Computed values

alpha-quartz SiO₂, defect pair of an Al-for-Si substitution and a Mg-for-Si substitution, charge -1, atom: Mg with 4 O at 1.80 to 2.02 Å, part of the defect by PBEsol ΔSCF on r2SCAN geometries (remark: such values missed their lab check, which had only other elements; the frozen core may make Mg's shifts 10 to 20% too large) => core-level Mg 2p binding-energy shift (relative to Mg on Si's site at charge -2) 2.82 eV
GaN, defect pair of a Mg-for-Ga substitution and a N monovacancy, charge 0, atom: Mg with 3 N at 2.00 Å, part of the defect by HSE06 ΔSCF on r2SCAN geometries (remark: such values missed their lab check, which had only other elements; the frozen core may make Mg's shifts 10 to 20% too large) => core-level Mg 2p binding-energy shift (relative to Mg on Ga's site at charge -1) 1.11 eV
MgO (Fm-3m), P on O's site, charge -1, atom: Mg with 5 O at 1.98 to 2.19 Å and 1 P at 2.27 Å, 2.3 Å from the defect by r2SCAN ΔSCF (remark: such values missed their lab check, which had only other elements; the frozen core may make Mg's shifts 10 to 20% too large) => core-level Mg 2p binding-energy shift (relative to the perfect crystal) -1.06 eV, initial-state part of the Mg 2p shift (relative to the perfect crystal) -0.74 eV, final-state (screening) part of the Mg 2p shift (relative to the perfect crystal) -0.32 eV
monoclinic ZrO₂ (#14), Mg-for-Zr substitution, charge 0, atom: Mg with 7 O at 2.04 to 2.36 Å, part of the defect by PBEsol ΔSCF on r2SCAN geometries (remark: such values missed their lab check, which had only other elements; the frozen core may make Mg's shifts 10 to 20% too large) => core-level Mg 2p binding-energy shift (relative to Mg on Zr's site at charge -2) 0.43 eV
InGaZnO4 (P2/m), Mg on Zn's site next to interstitial O, Ga and Zn ordered in rows, charge -2, atom: Mg with 6 O at 2.00 to 2.22 Å, part of the defect by HSE06 ΔSCF on r2SCAN geometries (remark: such values missed their lab check, which had only other elements; the frozen core may make Mg's shifts 10 to 20% too large) => core-level Mg 2p binding-energy shift (relative to Mg on Zn's site at charge 0) -0.86 eV
ZnO, defect pair of an Al-for-Zn substitution and a Mg-for-Zn substitution, charge +1, atom: Mg with 4 O at 1.95 to 2.01 Å, part of the defect by r2SCAN ΔSCF (remark: such values missed their lab check, which had only other elements; the frozen core may make Mg's shifts 10 to 20% too large) => core-level Mg 2p binding-energy shift (relative to Mg on Zn's site at charge 0) 0.61 eV, initial-state part of the Mg 2p shift (relative to Mg on Zn's site at charge 0) 0.58 eV, final-state (screening) part of the Mg 2p shift (relative to Mg on Zn's site at charge 0) 0.03 eV
β-Si3N4 (P63/m), Mg on Si's site next to a vacancy of N, charge +1, on the N site with 3 Si at 1.73 Å, atom: Mg with 3 N at 1.90 to 1.91 Å, part of the defect by r2SCAN ΔSCF (remark: such values missed their lab check, which had only other elements; the frozen core may make Mg's shifts 10 to 20% too large) => core-level Mg 2p binding-energy shift (relative to Mg on Si's site at charge -2) 2.74 eV, initial-state part of the Mg 2p shift (relative to Mg on Si's site at charge -2) 2.64 eV, final-state (screening) part of the Mg 2p shift (relative to Mg on Si's site at charge -2) 0.10 eV
wurtzite AlN (P63mc), Mg on Al's site next to a vacancy of N, charge 0, atom: Mg with 3 N at 2.01 to 2.03 Å, part of the defect by r2SCAN ΔSCF (remark: such values missed their lab check, which had only other elements; the frozen core may make Mg's shifts 10 to 20% too large) => core-level Mg 2p binding-energy shift (relative to Mg on Al's site at charge -1) 1.00 eV, initial-state part of the Mg 2p shift (relative to Mg on Al's site at charge -1) 1.20 eV, final-state (screening) part of the Mg 2p shift (relative to Mg on Al's site at charge -1) -0.20 eV
ordered Hf₀.₅Zr₀.₅O₂ (#7), defect pair of a C-for-O substitution and a Mg-for-Hf substitution, polar orthorhombic phase, Hf and Zr in alternate (001) planes, charge +2, on the O site with 2 Hf at 2.04 to 2.13 Å and 1 Zr at 2.17 Å, atom: Mg with 6 O at 1.91 to 2.28 Å and 1 C at 2.34 Å, part of the defect by PBEsol ΔSCF on r2SCAN geometries (remark: such values missed their lab check, which had only other elements; the frozen core may make Mg's shifts 10 to 20% too large) => core-level Mg 2p binding-energy shift (relative to Mg on Hf's site at charge -2) 0.43 eV
anatase TiO₂, defect pair of a Mg-for-Ti substitution and H at an interstitial site, charge -1, atom: Mg with 6 O at 1.99 to 2.13 Å, part of the defect by PBEsol ΔSCF on r2SCAN geometries (remark: such values missed their lab check, which had only other elements; the frozen core may make Mg's shifts 10 to 20% too large) => core-level Mg 2p binding-energy shift (relative to Mg on Ti's site at charge -2) 0.20 eV
monoclinic HfO₂, defect pair of a Mg-for-Hf substitution and a Sn-for-Hf substitution, charge 0, atom: Mg with 7 O at 2.03 to 2.31 Å, part of the defect by HSE06 ΔSCF on r2SCAN geometries (remark: such values missed their lab check, which had only other elements; the frozen core may make Mg's shifts 10 to 20% too large) => core-level Mg 2p binding-energy shift (relative to Mg on Hf's site at charge -2) 0.63 eV
corundum (Al₂O₃), defect pair of a C-for-Al substitution and a Mg-for-Al substitution, charge 0, atom: Mg with 6 O at 1.93 to 2.09 Å, part of the defect by r2SCAN ΔSCF (remark: such values missed their lab check, which had only other elements; the frozen core may make Mg's shifts 10 to 20% too large) => core-level Mg 2p binding-energy shift (relative to Mg on Al's site at charge -1) 0.84 eV, initial-state part of the Mg 2p shift (relative to Mg on Al's site at charge -1) 0.83 eV, final-state (screening) part of the Mg 2p shift (relative to Mg on Al's site at charge -1) 0.01 eV